Calculated properties

Formula; Space group; Theory; Cell volume per atom [A^3/atom]
Ga3Al3PN5; P1; SevenNet-l3i5 (machine-learned potential); 12.4